Computed values

formula & space group & method & result \\
\hline
Ni$_5$IrSe$_{12}$ & C2/m & r2SCAN+rVV10 & states at Fermi level with spin-orbit coupling 0.25 per eV per atom \\
rocksalt YBi & - & r2SCAN+rVV10 & states at Fermi level with spin-orbit coupling 0.15 per eV per atom \\
ThPtSi & I4$_1$md & r2SCAN & states at Fermi level with spin-orbit coupling 0.71 per eV per atom \\
Cu$_2$Au$_8$Al$_3$ & Cmmm & r2SCAN & states at Fermi level with spin-orbit coupling 0.31 per eV per atom \\
LaBiCu$_2$O$_2$Te$_2$ & P4mm & r2SCAN & states at Fermi level with spin-orbit coupling 0.008 per eV per atom \\
Zr$_6$InSb$_2$ & P$\bar{6}$2m & r2SCAN & states at Fermi level with spin-orbit coupling 0.32 per eV per atom \\
ErPdSn & Pnma & r2SCAN & states at Fermi level with spin-orbit coupling 0.40 per eV per atom \\
Ho$_5$Bi$_3$ & Pnma & r2SCAN+rVV10 & states at Fermi level with spin-orbit coupling 0.67 per eV per atom \\
HfZrCo$_2$Zn & Imm2 & r2SCAN & states at Fermi level with spin-orbit coupling 0.53 per eV per atom; cohesive energy with spin-orbit coupling 4.75 eV/atom \\
NiTe$_5$ & Cmmm & r2SCAN+rVV10 & states at Fermi level with spin-orbit coupling 0.40 per eV per atom \\
Hf$_2$NbMn$_3$ & Amm2 & r2SCAN & states at Fermi level with spin-orbit coupling 0.88 per eV per atom; cohesive energy with spin-orbit coupling 4.78 eV/atom \\
NiAuGa$_4$ & P4/mmm & r2SCAN & states at Fermi level with spin-orbit coupling 0.31 per eV per atom \\